DFT results

crystal	case	theory	result
gas-phase protolysis Rh(EtCp)(CO)2 + HI → RhI(CO)2 + EtCpH	EtCpH: 1-ethylcyclopentadiene	ωB97X-D3(BJ)	Rh-I distance (new bond, first product) 2.53 Å; Rh–I Mayer bond order in the first product (new bond) 0.92; Hirshfeld charge of Rh in the first product 0.21 e; interatomic distance R(H-C) of the newly created bond in the second product 1.11 Å; Mayer bond order of the new H-C bond in the second product 0.92
gas-phase proton-transfer reaction RhCl(CO)$_{2}$ + HI → RhI(CO)$_{2}$ + HCl	-	ωB97X-D3(BJ)	Rh-I distance (new bond, first product) 2.53 Å; Rh–I Mayer bond order in the first product (new bond) 0.92; Hirshfeld charge of Rh in the first product 0.21 e; interatomic distance R(H-Cl) of the newly created bond in the second product 1.28 Å; Mayer bond order of the new H-Cl bond in the second product 0.99